First-principles data

* U2Co3Al [P6_3/mmc]: OFR2 DOS near E_F (about ±0.4 eV) 1.486 states/eV per atom
* InAl5N5Sb [P3m1]: HSE06 DOS near E_F (about ±0.4 eV) 0.070 states/eV per atom
* Co2NiIn3 [P4/mmm]: MS1 DOS near E_F (about ±0.4 eV) 0.541 states/eV per atom, spin polarization near the Fermi level -33.74 %, maximum site-projected spin moment 1.160 μB
* Ag3BiSe4 [Fmm2]: PBEsol DOS near E_F (about ±0.4 eV) 0.581 states/eV per atom